Computed values

Compound; Symmetry; Functional; Result
vanadium selenide (V₂Se₃); No. 11; r2SCAN meta-GGA; elastic constant (C46) 11.0 GPa
CaBe(PO4)F; P21/c; r2SCAN meta-GGA; elastic constant (C46) -3.9 GPa
intermetallic CuAgSn; No. 216; r2SCAN meta-GGA; "elastic constant (C11) 117 GPa; elastic constant (C12) 73.3 GPa; elastic constant (C44) 25.1 GPa"
Ca2CrMoO6; P21/c; r2SCAN+U; "elastic constant (C44) 94.9 GPa; elastic constant (C55) 84.9 GPa; elastic constant (C66) 108 GPa; elastic constant (C15) 3.8 GPa; elastic constant (C25) -4.5 GPa; elastic constant (C35) 5.3 GPa"
AgSrP₃O₉; No. 2; r2SCAN meta-GGA; "elastic constant (C24) -0.4 GPa; elastic constant (C25) -0.8 GPa; elastic constant (C26) -4.9 GPa; elastic constant (C34) 1.7 GPa; elastic constant (C35) 8.6 GPa; elastic constant (C36) -2.1 GPa"
intermetallic WCrCoIr; No. 47; r2SCAN meta-GGA; "elastic constant (C11) 278 GPa; elastic constant (C12) 152 GPa; elastic constant (C13) 180 GPa; elastic constant (C22) 352 GPa; elastic constant (C23) 184 GPa; elastic constant (C33) 379 GPa"
intermetallic Sc₂Pd₂Sn; No. 127; r2SCAN meta-GGA; "elastic constant (C11) 168 GPa; elastic constant (C12) 87.5 GPa; elastic constant (C13) 92.4 GPa; elastic constant (C33) 135 GPa; elastic constant (C44) 41.2 GPa; elastic constant (C66) 34.9 GPa"
NiPt; I41/amd; r2SCAN meta-GGA; "elastic constant (C11) 289 GPa; elastic constant (C12) 214 GPa; elastic constant (C13) 186 GPa; elastic constant (C33) 350 GPa; elastic constant (C44) 88.1 GPa; elastic constant (C66) 123 GPa"
HfTiBi4; I422; r2SCAN+rVV10; "elastic constant (C11) 155 GPa; elastic constant (C12) 37.8 GPa; elastic constant (C13) 57.9 GPa; elastic constant (C33) 130 GPa; elastic constant (C44) 25.8 GPa; elastic constant (C66) 48.3 GPa"
iron cobalt boride (FeCo₁₀B₃); No. 225; r2SCAN meta-GGA; "elastic constant (C11) 297 GPa; elastic constant (C12) 187 GPa; elastic constant (C44) 113 GPa"
C₆H₂₀CoN₂O₁₂; No. 2; r2SCAN+U+rVV10; "elastic constant (C11) 26.6 GPa; elastic constant (C12) 18.4 GPa; elastic constant (C13) 18.5 GPa; elastic constant (C22) 75.5 GPa; elastic constant (C23) 26.5 GPa; elastic constant (C33) 45.3 GPa"
intermetallic YZn₃; No. 59; r2SCAN meta-GGA; "elastic constant (C11) 162 GPa; elastic constant (C12) 40.6 GPa; elastic constant (C13) 57.2 GPa; elastic constant (C22) 112 GPa; elastic constant (C23) 72.6 GPa; elastic constant (C33) 110 GPa"
Y3Mg3CuAgAu; P-6; r2SCAN meta-GGA; "elastic constant (C11) 93.3 GPa; elastic constant (C12) 45.1 GPa; elastic constant (C13) 60.0 GPa; elastic constant (C33) 84.0 GPa; elastic constant (C44) 39.2 GPa"
C5H13N3O5; P21; r2SCAN+rVV10; "elastic constant (C11) 30.6 GPa; elastic constant (C12) 15.8 GPa; elastic constant (C13) 11.0 GPa; elastic constant (C22) 32.9 GPa; elastic constant (C23) 19.9 GPa; elastic constant (C33) 36.5 GPa"
intermetallic Zr₄IrPd; No. 65; r2SCAN meta-GGA; "elastic constant (C44) 67.8 GPa; elastic constant (C55) 54.3 GPa; elastic constant (C66) 69.6 GPa"
CsAsBrF3; P-1; r2SCAN meta-GGA; "elastic constant (C44) 5.2 GPa; elastic constant (C55) 4.3 GPa; elastic constant (C66) 5.7 GPa; elastic constant (C14) 0.7 GPa; elastic constant (C15) -1.4 GPa; elastic constant (C16) 1.2 GPa"
cesium zirconium tungsten oxide (Cs₂ZrW₃O₁₂); No. 5; r2SCAN meta-GGA; elastic constant (C46) 15.8 GPa
intermetallic MgCoZn₁₁; No. 12; r2SCAN meta-GGA; elastic constant (C46) -7.2 GPa
InGa3Sn; P-1; r2SCAN meta-GGA; "elastic constant (C11) 61.9 GPa; elastic constant (C12) 40.9 GPa; elastic constant (C13) 51.7 GPa; elastic constant (C22) 74.0 GPa; elastic constant (C23) 33.8 GPa; elastic constant (C33) 48.3 GPa"
intermetallic Sc₂Ir₃Al; No. 65; r2SCAN meta-GGA; "elastic constant (C11) 331 GPa; elastic constant (C12) 124 GPa; elastic constant (C13) 144 GPa; elastic constant (C22) 343 GPa; elastic constant (C23) 140 GPa; elastic constant (C33) 309 GPa"
KLaFeC₆N₆; No. 163; r2SCAN meta-GGA; "elastic constant (C11) 43.9 GPa; elastic constant (C12) 26.6 GPa; elastic constant (C13) 25.3 GPa; elastic constant (C33) 35.4 GPa; elastic constant (C44) 21.0 GPa; elastic constant (C15) 1.6 GPa"
barium tantalum niobium sulfide (BaTaNbS₆); No. 143; r2SCAN+rVV10; "elastic constant (C11) 84.9 GPa; elastic constant (C12) 37.4 GPa; elastic constant (C13) 12.6 GPa; elastic constant (C33) 36.8 GPa; elastic constant (C44) 6.9 GPa; elastic constant (C14) 0.4 GPa"
intermetallic HfTaCr₄; No. 216; r2SCAN meta-GGA; "elastic constant (C11) 334 GPa; elastic constant (C12) 179 GPa; elastic constant (C44) 97.7 GPa"
potassium neptunium molybdenum oxide (K₃NpMo₂O₁₀); No. 2; r2SCAN meta-GGA; "elastic constant (C24) 7.8 GPa; elastic constant (C25) 1.9 GPa; elastic constant (C26) -5.1 GPa; elastic constant (C34) 5.6 GPa; elastic constant (C35) -1.0 GPa; elastic constant (C36) 0.3 GPa"